DFT results

crystal, case, theory, remark, ⁶⁹Ga isotropic hyperfine coupling constant [MHz], ⁶⁹Ga hyperfine tensor eigenvalue closest to zero [MHz], intermediate-magnitude principal component of the gallium-69 hyperfine interaction [MHz], largest-magnitude principal value of the ⁶⁹Ga hyperfine tensor [MHz]
non-crystalline In–Ga–Zn oxide with [In]:[Ga]:[Zn] = 1:4:1, "Ga atom (neighbours O at 1.81, 1.83 and 1.88 Å; nearest metal Zn at 2.88 Å; 1.75 Å from the defect) with the most spin in its sphere at an O vacancy holding one H (charge 0; as H on metal; the missing O was bonded to 1 In, 1 Ga and 1 Zn; nearest metals Ga at 1.7 Å, In at 1.8 Å, Zn at 2.1 Å, Ga at 3.5 Å and Zn at 3.6 Å)", LAK on r2SCAN geometries, not checked against measurements; a learned potential made the glass; it may ionize in a larger cell; the isotropic part lacks core polarization; this form is never the stable one in HSE06, 1219, 1162, 1164, 1331
amorphous Ga-Zn oxide (Ga:Zn = 1:1), "Ga atom (neighbours O at 1.86, 1.88 and 1.94 Å; nearest metal Zn at 2.77 Å; 3.88 Å from the defect) with the most spin in its sphere at an O vacancy holding one H (charge 0; as H on metal; the missing O was bonded to 1 Ga and 3 Zn; nearest metals Zn at 2.0 Å, Zn at 2.0 Å, Ga at 2.0 Å, Zn at 2.1 Å and Zn at 3.6 Å)", HSE06 on r2SCAN geometries, not checked against measurements; a learned potential made the glass; this method's Ga and In couplings were 30 to 70% too small in two measured radicals; the isotropic part lacks core polarization; this form is never the stable one in HSE06, 2020, 1953, 1958, 2150